Calculated properties

The reaction Ir(MeCp)(chd) → Ir(MeCp)* + chd* (Ir(MeCp)(chd) = (1,3-cyclohexadiene)(methylcyclopentadienyl)iridium) on Ru(0001) (clean surface) (at a gas pressure of 10 Pa, in a 1.01 nm² simulation cell) was studied in transition-state theory on rev-vdW-DF2//r²SCAN+rVV10 (remark: this method missed its lab check on sticking probabilities; crowded by its periodic images; the adsorbed molecule has a nearly broken bond; the saddle covers only part of the step; with estimated vibrations), where its log10 of the rate constant of the reaction from the adsorbed state in s⁻¹ (250 °C) equals 0.2.
The reaction [C6H5N]H* + HfCp(NMe2)3 → [C6H5N]Hf(C5H5)(NMe2)2* + HNMe2 (HfCp(NMe2)3 = (cyclopentadienyl)tris(dimethylamido)hafnium) at a full inhibitor layer of aniline (bound by aniline → C6H6N* + ½ H2; 2.7 per nm²) on W(110) (clean surface) (at a gas pressure of 10 Pa, in a 1.48 nm² simulation cell) was studied in transition-state theory on rev-vdW-DF2//r²SCAN+rVV10 (remark: not checked against measurements; with estimated vibrations), where its log10 of the rate constant of the reaction from the adsorbed state in s⁻¹ (250 °C) equals -6.8.
The reaction [C8H18O3P]* + Ru(tmm)(CO)3 → [C8H18O3P]Ru(tmm)(CO)2* + CO (Ru(tmm)(CO)3 = tricarbonyl(trimethylenemethane)ruthenium) at a full inhibitor layer of octylphosphonic acid (bound by OctPO3H2 → PC8H18O3* + ½ H2; 5.4 per nm²) on Cu(111) (clean surface) (at a gas pressure of 10 Pa, in a 1.48 nm² simulation cell) was studied in transition-state theory on optB88-vdW//r²SCAN+rVV10 (remark: not checked against measurements; an inhibitor lifts off the surface, over an unknown barrier; from a constrained structure, not a true saddle; with estimated vibrations), where its log10 of the rate constant of the reaction from the adsorbed state in s⁻¹ (250 °C) equals -50.2.
The reaction RuCpEt(CO)2 → Ru(C5H5)Et(CO)* + CO (RuCpEt(CO)2 = dicarbonyl(cyclopentadienyl)(ethyl)ruthenium) at a full inhibitor layer of acetic acid (bound by AcOH + OH* → C2H3O2* + H2O; 3.4 per nm²), less one molecule per cell, on amorphous SiO2 with 4.1 OH per nm² (1.45 nm² cell, gas at 10 Pa) was studied in transition-state theory on ωB97M-V//r²SCAN+rVV10 (remark: not checked against measurements; an unconfirmed saddle; one patch of a glass that a learned potential made; the slab has a lower form; with estimated vibrations), where its log10 of the rate constant of the reaction from the adsorbed state in s⁻¹ (250 °C) equals -6.3.
The reaction [C5H7O2]* + WF6 → F* + [C5H7O2]WF5* at a full inhibitor layer of acetylacetone (enol) (bound by Hacac → C5H7O2* + ½ H2; 3.4 per nm²), less one molecule per cell, on bare TiN(100) (1.78 nm² cell, gas at 10 Pa) was studied in transition-state theory on optB88-vdW//r²SCAN+rVV10 (remark: not checked against measurements; from a constrained structure, not a true saddle; its electronic state is in doubt; the adsorbed precursor is ionized, so this holds only at about one per cell; with estimated vibrations), where its log10 of the rate constant of the reaction from the adsorbed state in s⁻¹ (400 °C) equals 5.5.
Within transition-state theory on ωB97M-V//r²SCAN+rVV10, the reaction O-H* + Hf(NMe2)4 → O-Hf(NMe2)3* + HNMe2 (Hf(NMe2)4 = tetrakis(dimethylamido)hafnium) at a full inhibitor layer of benzotriazole (bound by benzotriazole + OH* → C6H4N3* + H2O; 4.2 per nm²), less one molecule per cell, on amorphous HfO2 with 6.7 OH per nm² (1.19 nm² cell, gas at 10 Pa) (remark: not checked against measurements; a lower path may exist; a surface atom is drawn up, over an unknown barrier; an unconfirmed saddle; one patch of a glass that a learned potential made; with estimated vibrations) is found to have a log10 of the rate constant of the reaction from the adsorbed state in s⁻¹ (250 °C) of -12.8.
The reaction Ru(C5H5)* + H2 → RuH* + CpH on amorphous Al2O3 at an OH density of 7.2 nm⁻², with the O-Ru(C5H5)* product of RuCp2 + O-H* → O-Ru(C5H5)* + CpH (at a gas pressure of 10 Pa, in a 1.11 nm² simulation cell) was studied in transition-state theory on HSE06-D3(BJ)//r²SCAN+rVV10 (remark: not checked against measurements; a bond of the adsorbed molecule is much longer than in the gas; a lower path may exist; one patch of a glass that a learned potential made; the slab has a lower form; with estimated vibrations), where its log10 of the rate constant of the reaction from the adsorbed state in s⁻¹ (250 °C) equals 0.2.
Within transition-state theory on rev-vdW-DF2//r²SCAN+rVV10, the reaction O-[C4H12NSi]* + MoCl5 → O-MoCl4* + [C4H12NSi]Cl at a full inhibitor layer of bis(dimethylamino)dimethylsilane (bound by SiMe2(NMe2)2 + H* → SiC4H12N* + C2H7N; 2.0 per nm²) on amorphous MoO3 with 4.1 OH per nm² (a model of molybdenum's native oxide) (1.46 nm² cell, gas at 10 Pa) (remark: not checked against measurements; a structure isn't fully relaxed; one patch of a glass that a learned potential made; with estimated vibrations) is found to have a log10 of the rate constant of the reaction from the adsorbed state in s⁻¹ (400 °C) of 6.5.